DFT results

Crystal & System & Theory & Remark & Computed change in the band gap on doping (between the host-like band edges) [eV] \\
\hline
bulk SiGe (F-43m) in which 3.12% of the germanium sites are occupied by aluminum (impurity density 7.3×10²⁰ cm⁻³) & ordered alloy, periodically repeated neutral dopants, lattice constants fixed at the undoped r2SCAN values, no SOC & TASK on r²SCAN geometries & the same calculation in HSE06 missed its lab check & -0.058 \\
Ge (Fd-3m) with C on 0.463% of the Ge sites (2.0×10²⁰ cm⁻³) & periodic array of neutral dopants, at the undoped r2SCAN lattice, no spin-orbit coupling, conduction band edge taken at L & LAK on r²SCAN geometries & the same calculation in HSE06 missed its lab check; other states lie between the host-like edges & -0.029 \\
W-doped InGaZnO₄ (R3m, 11.1% of Zn sites substituted, 1.4×10²¹ cm⁻³) & ordered uncharged dopants of point symmetry m, crystal with separate gallium and zinc layers, r2SCAN-optimized lattice of the undoped material, spin-orbit effects ignored & r²SCAN & the same calculation in HSE06 missed its lab check & 0.127 \\
SnO₂ (P42/mnm) doped on the O site at an atomic ratio Cl/(Cl+O) of 3.12% (1.7×10²¹ cm⁻³) & neutral dopant superlattice, r2SCAN cell parameters of the undoped host, mm2 (C_2v) symmetry at the dopant, SOC excluded & LAK on r²SCAN geometries & the same calculation in HSE06 missed its lab check; another form is close in energy, and other methods may prefer it & 0.009 \\
Al-doped InGaZnO₄ (R3m, 11.1% of Zn sites substituted, 1.4×10²¹ cm⁻³) & crystal with separate Ga and Zn layers, neutral dopants in a periodic supercell, undoped r2SCAN lattice parameters, without SOC & r²SCAN & the same calculation in HSE06 missed its lab check & 0.094 \\
hexagonal 2H-MoSe₂ (P63/mmc) with Mo sites 4.17% occupied by Nb (6.7×10²⁰ dopants/cm³) & layered crystal in bulk form, neutral dopant superlattice, r2SCAN+rVV10 cell parameters of the undoped host, SOC excluded & TASK on r²SCAN+rVV10 geometries & the same calculation in HSE06 missed its lab check & -0.043 \\
hexagonal 2H-WS₂ (P63/mmc) with W sites 4.17% occupied by Ta (7.7×10²⁰ dopants/cm³) & layered crystal in bulk form, neutral dopant superlattice, r2SCAN+rVV10 cell parameters of the undoped host, SOC excluded & HSE06 on r²SCAN+rVV10 geometries & this method missed its lab check & -0.087 \\
tin-doped 4H-SiC (P6_3mc) containing 1.0×10²¹ cm⁻³ of substitutional Sn_Si (2.08% of that sublattice) & dopants: neutral and periodic, site: hexagonal, neighbors: 4 C, lattice: undoped r2SCAN, site symmetry: 3m, SOC: off & TASK on r²SCAN geometries & the same calculation in HSE06 missed its lab check; another form is close in energy, and other methods may prefer it & 0.010 \\
boron-doped 4H-SiC (P6_3mc) containing 1.0×10²¹ cm⁻³ of substitutional B_Si (2.08% of that sublattice) & dopants: neutral and periodic, site: hexagonal, neighbors: 4 C, lattice: undoped r2SCAN, site symmetry: 3m, SOC: off & HSE06 on r²SCAN geometries & this method missed its lab check; another form is close in energy, and other methods may prefer it & -0.082 \\
bulk InP (F-43m) in which 3.7% of the phosphorus sites are occupied by selenium (impurity density 7.3×10²⁰ cm⁻³) & without spin-orbit coupling, r2SCAN+rVV10 cell size and shape kept as before doping, periodically spaced neutral dopants & r²SCAN & the same calculation in HSE06 missed its lab check & -0.037 \\
SnO₂ (P42/mnm) doped on the Sn site at an atomic ratio Ta/(Ta+Sn) of 6.25% (1.7×10²¹ cm⁻³) & without spin-orbit coupling, periodic arrangement of neutral dopant atoms, undoped bulk r2SCAN cell dimensions & TASK on r²SCAN geometries & the same calculation in HSE06 missed its lab check; dopant states pin the Fermi level, so the carrier count is an estimate & 0.162 \\
R3m InGaZnO₄ with Hf substituted for 4% of the Ga atoms (4.9×10²⁰ cm⁻³) & crystal with separate Ga and Zn layers, neutral dopants in a periodic supercell, undoped r2SCAN lattice parameters, without SOC & TASK on r²SCAN geometries & the same calculation in HSE06 missed its lab check & 0.016 \\
SnO₂ (P42/mnm) doped on the Sn site at an atomic ratio As/(As+Sn) of 6.25% (1.7×10²¹ cm⁻³) & without spin-orbit coupling, periodic arrangement of neutral dopant atoms, undoped bulk r2SCAN cell dimensions & TASK on r²SCAN geometries & the same calculation in HSE06 missed its lab check & -0.609 \\
ZnO (P63mc) at a doping level of 1.2×10²¹ cm⁻³ (2.78% substitution of Zn by Ge) & without spin-orbit coupling, periodic arrangement of neutral dopant atoms, undoped bulk r2SCAN cell dimensions & TASK on r²SCAN geometries & the same calculation in HSE06 missed its lab check & -0.266 \\
hexagonal 2H-WS₂ (P63/mmc) with S sites 2.08% occupied by As (7.7×10²⁰ dopants/cm³) & layered crystal in bulk form, neutral dopant superlattice, r2SCAN+rVV10 cell parameters of the undoped host, SOC excluded & HSE06 on r²SCAN+rVV10 geometries & this method missed its lab check & -0.096 \\
4H-SiC (P63mc) doped with 7.6×10²⁰ cm⁻³ Al (1.56% of the Si sublattice) & dopants: neutral and periodic, site: hexagonal, neighbors: 4 C, lattice: undoped r2SCAN, site symmetry: 3m, SOC: off & LAK on r²SCAN geometries & the same calculation in HSE06 missed its lab check; another form is close in energy, and other methods may prefer it & -0.029 \\
beta-Ga₂O₃ (C2/m) containing 3.2×10²¹ niobium atoms per cubic centimeter in place of 8.33% of its gallium atoms & uncharged dopants in a regular array, each next to 6 oxygen atoms, r2SCAN lattice as before doping, mirror-only site symmetry, SOC ignored & TASK on r²SCAN geometries & the same calculation in HSE06 missed its lab check; dopant states pin the Fermi level, so the carrier count is an estimate & 0.320 \\
bulk SiGe (F-43m) in which 3.7% of the silicon sites are occupied by carbon (impurity density 8.7×10²⁰ cm⁻³) & ordered alloy, periodically repeated neutral dopants, lattice constants fixed at the undoped r2SCAN values, no SOC & TASK on r²SCAN geometries & the same calculation in HSE06 missed its lab check; other states lie between the host-like edges & 0.022 \\
bulk GaAs (F-43m) in which 1.56% of the arsenic sites are occupied by carbon (impurity density 3.4×10²⁰ cm⁻³) & without spin-orbit coupling, periodic arrangement of neutral dopant atoms, undoped bulk r2SCAN cell dimensions & r²SCAN & the same calculation in HSE06 missed its lab check & -0.081 \\
Lu-doped InGaZnO₄ (R3m, 25% of Ga sites substituted, 3.1×10²¹ cm⁻³) & crystal with separate Ga and Zn layers, neutral dopants in a periodic supercell, undoped r2SCAN lattice parameters, without SOC & HSE06 on r²SCAN geometries & this method missed its lab check & 0.166 \\
β-Ga2O3 (C2/m) with Br on 2.78% of the O sites (1.6×10²¹ cm⁻³) & periodic array of neutral dopants, site beside 3 Ga (1 of them tetrahedral), at the undoped r2SCAN lattice, no spin-orbit coupling & r²SCAN & the same calculation in HSE06 missed its lab check; forms that distort the whole host were lower & -0.097 \\
F-43m phase of SiGe with Sn-for-Si substitution at 6.25% of the Si positions (doping level 1.5×10²¹ cm⁻³) & ordered alloy, periodically repeated neutral dopants, lattice constants fixed at the undoped r2SCAN values, no SOC & LAK on r²SCAN geometries & the same calculation in HSE06 missed its lab check & -0.070 \\
Fd-3m diamond containing 1.4×10²¹ cm⁻³ of substitutional N (0.781% of all C sites) & non-SOC calculation, ordered array of charge-neutral dopants, undoped r2SCAN cell parameters, dopant point group 3m & TASK on r²SCAN geometries & not checked against measurements; other states lie between the host-like edges & -0.043 \\
silicon (space group Fd-3m) substitutionally doped with antimony to 7.7×10²⁰ atoms/cm³ (1.56 atomic percent) & without spin-orbit coupling, periodic arrangement of neutral dopant atoms, undoped bulk r2SCAN cell dimensions & r²SCAN & the same calculation in HSE06 missed its lab check & -0.019 \\